When rhombohedral Pd3Se2 [R32, no. 155] (at 10 GPa) is calculated with MACE-MPA-0 (machine-learned potential) (remark: without LO-TO splitting), the highest optical phonon frequency at Γ is 198 cm-1.